Task: estimate the PBEsol result for a cadmium dopant on a copper site (CdCu) in Ca<sub>2</sub>CuGe (space group Amm2) (16.7% Cd).
Answer: unit-cell edge length a 4.305 Å, lattice constant b 4.426 Å, c-axis length 10.33 Å, average distance from the dopant site to its 2 nearest neighbors 2.710 Å and relative change in mean atomic volume 2.187 %

Task: estimate the r2SCAN result for AgCrTiS<sub>4</sub> (space group Imma).
Answer: volumetric mass density 4.150 g/cm³, average nearest-neighbour interatomic distance 2.434 Å, unit-cell edge length a 7.196 Å, lattice constant b 7.325 Å, c-axis length 10.20 Å and average bond length from Ag to its 4 closest atoms 2.445 Å

Q: What does PBE give for a neutral missing sulfur atom (VS) in Sc<sub>2</sub>ZnS<sub>4</sub> thiospinel (28-atom cell)?
A: The average outward breathing displacement of the defect's nearest neighbours is -0.234 Å and the largest displacement magnitude among host-lattice atoms is 1.272 Å.

Q: What does LDA give for tetragonal ZrO<sub>2</sub>(100) surface (10.8 Å film) (remark: doubtful: it includes the strain energy of another functional's geometry)?
A: The surface energy γ is 1.4 J/m².
In the lab, ZrO2 (tetragonal, P42/nmc) shows a mean surface energy of 0.9 J/m² (nanostructure, surface enthalpy, nanocrystalline samples, area from XRD crystallite size, oxide melt solution calorimetry).

Q: What does LDA give for Na2Te (space group Fm-3m)?
A: The computed lowest direct band-gap energy E<sub>dir</sub> is 2.074 eV.

Q: What does revPBE+D3(BJ) give for a neutral Mg vacancy in MgCd2O3 (space group P-3m1) (24-atom cell, from the pure elements) (remark: doubtful: it includes the strain energy of another functional's geometry)?
A: The defect formation enthalpy ΔH<sub>f</sub> is 8.2 eV.

Task: estimate the PBEsol result for a carbon dopant on a nitrogen site (CN) (site 1 of 3) in ordered Sc<sub>0.6</sub>In<sub>0.4</sub>N (space group C2/m) (10% C).
Answer: unit-cell edge length a 10.58 Å, lattice constant b 3.239 Å, c-axis length 7.889 Å, average distance from the dopant site to its 6 nearest neighbors 2.279 Å and relative change in mean atomic volume 1.155 %

Task: estimate the PBE+D3(BJ) result for InGa3Se4 (space group Cm).
Answer: average electron effective mass 0.09 m0

Q: What does PET-OMat-S (machine-learned potential) give for a lead dopant on an indium site (PbIn) in YSc<sub>2</sub>In<sub>2</sub>N<sub>5</sub> (space group R-3m) (1 in 6)?
A: The energy of substitution is 2.2 eV.

Task: estimate the PET-MAD-S 1.6 (machine-learned potential) result for NbW<sub>3</sub> (space group Fm-3m).
Answer: Hill shear modulus 101.1 GPa, Young's modulus (Voigt–Reuss–Hill average) 260.0 GPa, frequency of the highest optical mode at Γ in the computed cell 213.5 cm^-1, mixing energy relative to Nb and W in the Im-3m structure -39.66 meV atom⁻¹, Poisson's ratio (Voigt–Reuss–Hill average) 0.286 and longitudinal wave velocity of the polycrystalline aggregate 4.551 km/s

Task: estimate the PBE result for Nb2WO8 (space group Cmmm) (remark: doubtful: the cell and its end members may not have kept one structure).
Answer: W<sub>3</sub>O<sub>8</sub>–Nb<sub>3</sub>O<sub>8</sub> mixing energy (Cmmm endmembers as reference) -143.0 meV atom⁻¹

Task: estimate the PBEsol result for WTiO<sub>4</sub> (space group Cmmm).
Answer: density of states N(E) averaged over approximately E<sub>F</sub> ± 0.2 eV 0.587 states/eV per atom

Q: What does PBE give for MgLu(11-20) surface (space group P-6m2) (8.2 Å film) (remark: doubtful: it includes the strain energy of another functional's geometry)?
A: The surface energy γ is 0.9 J/m².

Task: estimate the r²SCAN+rVV10 result for the (001) surface of karrooite (MgTi<sub>2</sub>O<sub>5</sub>) (15.2 Å film).
Answer: ionization potential (IP) 6.4 eV

Q: What does rigid-ion Morse (force field) give for Ba<sub>2</sub>MnO<sub>3</sub> (space group C2/c) (remark: not the ground state)?
A: The minimum optical phonon frequency ω<sub>min</sub> at the Γ point (imaginary modes negative) is 39.93 cm^-1.

Q: What does PBE+D3(BJ) give for an aluminum dopant on a molybdenum site (AlMo) (next to 6 Se) in ordered MoSe<sub>1.5</sub>Te<sub>0.5</sub> (space group P3m1) (1 in 8)?
A: The unit-cell edge length a is 3.374 Å, the c-axis length is 12.78 Å, the average distance from the dopant site to its 6 nearest neighbors is 2.550 Å and the relative change in mean atomic volume is 1.176 %.

Task: estimate the LAK result for alpha-cristobalite SiO<sub>2</sub>(100) surface (space group P4<sub>3</sub>2<sub>1</sub>2) (5.1 Å film).
Answer: electron affinity χ 2.7 eV
When SiO2 (phase not stated) is measured, the electron affinity is 0.9 eV.

Q: What does r2SCAN give for Sn2Ge3Si3 (space group Pm)?
A: The unit-cell edge length a is 7.112 Å, the lattice constant b is 4.106 Å and the c-axis length is 7.134 Å.

Task: estimate the PBE result for La<sub>3</sub>YAl<sub>4</sub>O<sub>12</sub> (space group Im-3m).
Answer: volumetric mass density 6.130 g/cm³, average nearest-neighbour interatomic distance 2.052 Å, unit-cell edge length a 7.585 Å, average bond length from La to its 12 closest atoms 2.690 Å and average bond length from Y to its 12 closest atoms 2.657 Å

Q: What does PBE give for TiSnO<sub>4</sub>(010) surface (space group Cmmm) (13.4 Å film)?
A: The surface energy γ is 0.6 J/m².

Q: What does LDA give for a neutral missing oxygen atom (VO) in PdCrO<sub>2</sub> (space group C2/m) (32-atom cell)?
A: The spin polarization around the Fermi energy is -5.99 %, the net spin magnetisation per cell is 0.146 μB and the maximum local spin moment is 2.017 μB.

Q: What does PBE+D3(BJ) give for a sheet of WTeSe (space group C2/m) (1 layer) (remark: doubtful)?
A: The average electron effective mass is 0.54 m0.

Task: estimate the PBE result for Th2S3-type Ti<sub>2</sub>O<sub>3</sub>(001) surface (space group Pnma) (8.2 Å film).
Answer: surface energy γ 1.7 J/m²

Q: What does PBEsol give for a tin dopant on a silicon site (SnSi) in L21 Co<sub>2</sub>MnSi (1 in 8)?
A: The unit-cell edge length a is 5.606 Å, the average distance from the dopant site to its 8 nearest neighbors is 2.520 Å and the relative change in mean atomic volume is 2.485 %.